Calculated properties

- ZrSe2I2 (space group No. 12), freestanding sheet, 4 layers: DFT-LDA theoretical direct band gap 1.147 eV